Computed values

compound  space group  system  functional  remark  total energy with respect to the C2/m-ordered phase [meV atom⁻¹]
Li2O3Ta  C2/m, No. 12  Imm2 site ordering  HSE06 hybrid DFT  doubtful: it includes the strain energy of another functional's geometry  14.14